Crystal & Case & Theory & Remark & Adsorbate binding energy (negative = attractive) [eV] & Adsorption energy difference from the bare surface (positive if weaker) [eV] \\
\hline
Mo(C6H6)2 adsorbed on Si-terminated tetragonal MoSi2(112) precovered with 6.1 Cl per nm² & 1.65 nm² cell & r2SCAN+rVV10//rev-vdW-DF2 & the same calculation in rev-vdW-DF2 missed its lab check on clean surfaces; the surface itself rearranges; includes a transfer of charge that depends on the cell, and is probably overstated; the search may have missed a lower arrangement of the layer; may include a further rebuilding of the surface & -1.56 & -0.44 \\